First-principles data

We ran PET-OMat-S (machine-learned potential) on MnPtCo2Ni4 (Pmm2, #25) and found that its bulk elastic modulus is 170 GPa.
When Hf2ZrTiN4 (P2/m, #10) (biaxial ε∥ = -1%, (001) plane) is calculated with PET-OMat-S (machine-learned potential), the E_strained − E_unstrained is 2.918 meV per atom and the average in-plane stress (tensile positive) is -4.173 GPa.